At the rev-vdW-DF2//r²SCAN+rVV10 level, the reaction In (adatom) + Al (top layer) → In (top layer) + Al (adatom) (an adatom's exchange into the top layer) on clean AlN(11-20) (1.07 nm² cell) (remark: not checked against measurements) shows an E_rxn of 3.19 eV and a ΔE_rxn, product at the best site found of 2.77 eV.
At the LAK + Boltzmann transport with a constant relaxation time level, tetragonal TlCu6S4 in I4/mmm (r2SCAN-relaxed structure) (remark: the same calculation in r2SCAN missed its lab check on Hall coefficients for a constant mean free path; so anisotropic that a polycrystal's value can lie far from the mean) shows an ordinary R_H (B ∥ a, B → 0, 295 K) of 2.72 ×10⁻¹⁰ m³/C, an ordinary Hall resistivity per unit field ρ_H/B at 295 K for weak B along c (negative for electron-like conduction) of 5.04 ×10⁻¹⁰ m³/C and an ordinary ⟨R_H⟩ (295 K, B → 0, orientation average) of 3.49 ×10⁻¹⁰ m³/C.
According to r2SCAN, a complex of C on the O site and Ge on the Ga site (CO–GeGa) in β-gallia (+1 charge state, on the oxygen site coordinated by 3 Ga at 1.84 to 1.94 Å and the gallium site coordinated by 4 O at 1.84 to 1.87 Å) has a net atomic charge from Bader analysis for one O atom 2.9 Å from the center of the defect of -1.30 e, a net atomic charge from Bader analysis for one O atom 3.0 Å from the center of the defect of -1.30 e, a net Bader charge of one gallium atom located 3.1 Å from the center of the defect, for the lower-valued of 2 kinds of site there of 1.89 e, a Ga QTAIM charge (single atom, 3.1 Å from the defect centre, higher-valued of 2 site types there) of 1.97 e, a net atomic charge from Bader analysis for one O atom 3.1 Å from the center of the defect of -1.30 e and a net atomic charge from Bader analysis for one O atom 3.7 Å from the center of the defect of -1.30 e.
At the scalar-relativistic r²SCAN level, an isolated pair of neutral Ca and Cr atoms (lowest electronic state found, the interaction energy over the bare nuclei's repulsion) (remark: not checked against measurements) shows a screening function of the repulsive pair potential at 0.2 Å of 0.265, a screening function of the repulsive pair potential at 0.25 Å of 0.207, a screening function of the repulsive pair potential at 0.3 Å of 0.162, a screening function of the repulsive pair potential at 0.35 Å of 0.127, a screening function of the repulsive pair potential at 0.4 Å of 0.101 and a screening function of the repulsive pair potential at 0.45 Å of 0.0820.